{"formula": "bare W(110)", "case": "reaction Zr(NMe2)4 → C8H23N4Zr* + H* (by C-H scission; Zr(NMe2)4 = tetrakis(dimethylamido)zirconium), 1.13 nm² cell", "xc": "rev-vdW-DF2//r2SCAN+rVV10", "remark": "not checked against measurements", "ΔE_rxn (separated reactants → adsorbed products, surface annealed) [eV]": -4.41}
{"formula": "dissociation of adsorbed AlH3I into adsorbed AlH3 and an adsorbed I atom on Al-terminated γ-TiAl(110)", "xc": "RPBE//rev-vdW-DF2", "remark": "this method puts whole depositions too far uphill; a bond is so stretched that an adsorbate may be little more than its pieces", "reaction energy with each species adsorbed separately [eV]": 0.52}
{"formula": "Pt(111) with its terrace covered by 0.9 Cl per nm²", "case": "etch step *PtCl2 + *Cl → PtCl3(g) (the Pt is an adatom, and takes Cl from the terrace), 1.07 nm² cell", "xc": "RPBE//r2SCAN+rVV10", "remark": "not checked against measurements; its electronic state is in doubt", "reaction energy with the products still adsorbed [eV]": -0.39}
{"formula": "amorphous HfO2 surface bearing 6.7 OH groups per nm²", "case": "reaction [C2H5O]* + HfCp(NMe2)3 → NMe2* + [C2H5O]Hf(C5H5)(NMe2)2 (HfCp(NMe2)3 = (cyclopentadienyl)tris(dimethylamido)hafnium) at a full inhibitor layer of ethanol (bound by EtOH + OH* → C2H5O* + H2O; 5.9 per nm²), less one molecule per cell,, 1.19 nm² cell", "xc": "optB88-vdW//r2SCAN+rVV10", "remark": "not checked against measurements; one patch of a glass that a learned potential made; other bonds change too; the separated products may be too high", "overall reaction energy, separated reactants to separated products [eV]": 0.15}
{"formula": "pristine Mo(110)", "case": "reaction InCp → C5H4In* + H* (by C-H scission; InCp = (cyclopentadienyl)indium), 1.12 nm² cell", "xc": "RPBE//r2SCAN+rVV10", "remark": "not checked against measurements", "energy change of reaction from isolated reactants to adsorbed products [eV]": -1.45}
{"formula": "amorphous Si3N4 film surface with NH2 and NH site densities of 4.3 and 4.3 nm⁻², respectively", "case": "reaction N-H* + Si3H8 → N-SiH2(SiH3)* + SiH4, 1.16 nm² cell", "xc": "optB88-vdW//r2SCAN+rVV10", "remark": "not checked against measurements; its edge-sharing tetrahedra may be unusually reactive; one patch of a glass that a learned potential made; other bonds change too; the slab has a lower form", "energy change of reaction from isolated reactants to adsorbed products [eV]": -1.24, "overall reaction energy, separated reactants to separated products [eV]": -0.85, "E_des of the gaseous product [eV]": 0.39}
{"formula": "conversion of SiH4* + Cl* into SiH3* + HCl* on the Si-terminated IrSi(011) slab (bulk cell with b < a < c)", "xc": "optB88-vdW//rev-vdW-DF2", "remark": "not checked against measurements", "reaction energy with each species adsorbed separately [eV]": 0.04}
{"formula": "methylated amorphous SiO2 as a model for SiOCH, with 2.8 Si–CH3 nm⁻² and 1.4 OH nm⁻²", "case": "reaction PhPO3H2 → C6H6O3P* + H* (by O-H scission, opening one of the surface's Si-O bonds; PhPO3H2 = phenylphosphonic acid), 1.45 nm² cell", "xc": "r2SCAN+rVV10", "remark": "not checked against measurements; one patch of a glass that a learned potential made; the slab may have a lower form", "energy change of reaction from isolated reactants to adsorbed products [eV]": -0.59}